DFT results

When V_O defect in amorphous In-La oxide, In/La = 5/1 (mean over sites, Fermi level at the conduction band minimum, against ½O2) is calculated with HSE06 (remark: a learned potential made the glass; not checked against measurements; some of its traps are shallow in r2SCAN, and may ionise in a larger cell; at some sites another trap is over 1 eV lower), the defect formation energy, q = 0 is 3.68 eV.

When a free-standing (001) slab of polar orthorhombic (Pca21) Hf₀.₅Zr₀.₅O₂ with 6 cation layers (polar axis c, Hf and Zr in alternate planes, with 2 NH3 taken up on each face per 26 Å² cell, faces named by its polarization as cut) is calculated with r2SCAN+rVV10 (remark: not checked against measurements; the film left that phase as it relaxed, and what it became depends on the search), the surface excess energy per unit area relative to the parent crystal and gaseous NH₃ at 0 K, averaged over both sides is 0.540 J/m^2 and the energy with respect to the bulk monoclinic (P21/c) phase and isolated NH₃ at 0 K is 187.8 meV per cation.

We ran HSE06 on F_O–P_Si in Si₂N₂O (#36) (charge +1, spin 1/2, about C1 symmetry, nucleus: N with 1 P at 1.65 Å and 2 Si at 1.77 to 1.78 Å, 1.65 Å from the atom with the most spin) and found that its p-projected spin magnetization within the atom's PAW sphere is 0.091 electrons.

When interstitial H in amorphous In-Sn-Zn oxide (In:Sn:Zn = 4:1:1) is calculated with HSE06 (remark: a learned potential made the glass; not checked against measurements; in r2SCAN it would probably ionise first at some sites; a larger cell would probably lower r2SCAN's barrier at some sites), the σ(Ea,min) over sites for a single metal-to-metal H hop, q = -1 is 0.30 eV.